| Crystal | Symmetry | Case | Theory | Remark | Result |
|---|---|---|---|---|---|
| GeSi3 | P-4m2 | Ag-for-Ge substitution, alloy with an ordered atomic arrangement | HSE | - | distance from the Ag atom to its nearest neighbour, Si (charge +1) 2.47 Å; displacement of the Ag atom from the lattice site (charge +1) 0.04 Å; distance from the Ag atom to its nearest neighbour, Si (charge 0) 2.44 Å; displacement of the Ag atom from the lattice site (charge 0) 0.01 Å; distance from the Ag atom to its nearest neighbour, Si (charge -1) 2.41 Å; displacement of the Ag atom from the lattice site (charge -1) 0.06 Å |
| diamond cubic Si | Fd-3m | Ag on Si's site | HSE | - | distance from the Ag atom to its nearest neighbour, Si (charge +1) 2.42 Å; displacement of the Ag atom from the lattice site (charge +1) 0.19 Å; distance from the Ag atom to its nearest neighbour, Si (charge 0) 2.40 Å; displacement of the Ag atom from the lattice site (charge 0) 0.13 Å; distance from the Ag atom to its nearest neighbour, Si (charge -1) 2.38 Å; displacement of the Ag atom from the lattice site (charge -1) 0.08 Å |
| 3C-silicon carbide | F-43m | Ag-for-C substitution | r²SCAN | this charge state isn't settled | distance from the Ag atom to its nearest neighbour, Si (charge 0) 2.30 Å; displacement of the Ag atom from the lattice site (charge 0) 0.43 Å |